Mo3BN5 in P1 | r²SCAN (remark: the magnetic order is undecided) | largest atomic moment 0.60 μB | magnetisation 0.05 T | size of the spin polarisation at Fermi level 57 %
Ti2Nb3C in C2/m | r²SCAN | magnetic moment 0.00 μB/atom
HoTi2Al in Pbcm | r²SCAN (remark: 4f moments left out; the magnetic order is undecided) | magnetic moment 0.00 μB/atom
BiCrVTi5 in Amm2 | r²SCAN | formation energy -0.03 eV/atom
GaNiF5 in C2221 | r²SCAN+U | calculated least direct gap 5.17 eV
Bi2Au2SrCs2 in I41/amd | r²SCAN+rVV10 | magnetic moment 0.00 μB/atom
CrAuF7 in P1 | r²SCAN+U+rVV10 | volume 13.8 Å³/atom
PtCo2W in I-4m2 | LDA, by the generalised Bloch theorem | gain of a spin spiral over the lowest collinear order, by the generalised Bloch theorem 0.0 meV per magnetic atom
Zn4Mn4Ba3As4Te5 in P-4m2 | HSE06 | calculated band gap 1.21 eV
CdCaSe2 in P2/m | r²SCAN | formation energy -1.44 eV/atom
SnMo2SrAs6 in P-1 | r²SCAN | density 6.56 g/cm³ | energy above competing phases 109 meV/atom | cohesive energy 3.71 eV/atom | states at Fermi level 0.35 per eV per atom
AlScCu2O4 in P63/mmc | r²SCAN | density 5.22 g/cm³ | energy above competing phases 330 meV/atom | cohesive energy 5.46 eV/atom